DFT results

Task: estimate the rev-vdW-DF2 result for the dissociation step *CHCHCCHCH → *CHCHC + *C2H2 on the (110) facet of Mo (remark: this method missed its lab check).
Answer: transition-state energy relative to the adsorbed reactant 0.59 eV

Task: estimate the r2SCAN+rVV10//rev-vdW-DF2 result for the H-transfer step from adsorbed CHCHC to the Ru(0001) surface, CHCHC* → CCHC* + H* (remark: the same calculation in rev-vdW-DF2 missed its lab check).
Answer: transition-state energy relative to the adsorbed reactant 0.66 eV